First-principles data

compound; space group; method; remark; result
AlSbO4; Cmmm; r2SCAN; doubtful: two programs disagree under PBEsol; calculated smallest direct gap 2.611 eV
ordered Sr0.5Ca0.5O; #123; RPA@r2SCAN; -; formation energy -3.09 eV per atom
Br5PRb2; #107; HSE06; -; "lattice constant a 7.915 Å; lattice constant c 9.441 Å; density 3.377 g/cm³; mean distance to the nearest neighbour 2.764 Å"
AgCu4Y; #216; vdW-DF3-opt1; -; volume 14.5 Å³ per atom